## rock salt MgO, N–Li defect pair (N_O–Li_Mg), charge +1, spin 1/2, about C1 symmetry, nucleus: Li with 1 N at 1.90 Å and 5 O at 1.92 to 2.30 Å, part of the defect, 1.9 Å from the atom with the most spin
r2SCAN on HSE06 geometries results
remark: this charge is never the stable one
contact hyperfine coupling to the lithium-7 nucleus: -3.23 MHz
anisotropic ⁷Li hyperfine constant b (A∥ = a + 2b): 2.55 MHz
⁷Li quadrupole coupling constant (QCC): 0.19 MHz
atomic spin population (Voronoi partitioning): -0.003 electrons

## monoclinic ZnGaInO4 [P2/m], F–Li defect pair (F_i–Li_Zn), Ga and Zn ordered in rows, charge -1, spin 1/2, about C1 symmetry, nucleus: Li with 1 F at 1.80 Å and 3 O at 1.96 to 2.00 Å, part of the defect, 2.68 Å from the atom with the most spin
r2SCAN on HSE06 geometries results
contact hyperfine coupling to the lithium-7 nucleus: -0.70 MHz
anisotropic ⁷Li hyperfine constant b (A∥ = a + 2b): 1.11 MHz
⁷Li quadrupole coupling constant (QCC): -0.21 MHz
atomic spin population (Voronoi partitioning): -0.001 electrons

## diamond cubic Si [Fd-3m], Li–Zn defect pair (Li_i–Zn_Si), charge 0, spin 1/2, about C1 symmetry, nucleus: Li with 1 Zn at 2.38 Å and 9 Si at 2.49 to 2.84 Å, part of the defect, 2.68 Å from the atom with the most spin
DD-PBE0 on HSE06 geometries results
remark: probably depends on the cell's size
contact hyperfine coupling to the lithium-7 nucleus: -1.27 MHz
anisotropic ⁷Li hyperfine constant b (A∥ = a + 2b): -0.40 MHz
⁷Li quadrupole coupling constant (QCC): 0.06 MHz
atomic spin population (Voronoi partitioning): 0.012 electrons

## wurtzite GaN [P63mc], Ca on Ga's site next to interstitial Li, charge +1, spin 1/2, about Cs symmetry, nucleus: Li with 3 N at 1.95 to 2.01 Å, 5 Ga at 2.34 to 2.47 Å and 1 Ca at 2.47 Å, part of the defect, 4.57 Å from the atom with the most spin
DD-PBE0 on HSE06 geometries results
contact hyperfine coupling to the lithium-7 nucleus: -0.53 MHz
anisotropic ⁷Li hyperfine constant b (A∥ = a + 2b): 0.32 MHz
⁷Li quadrupole coupling constant (QCC): -0.16 MHz
atomic spin population (Voronoi partitioning): -0.001 electrons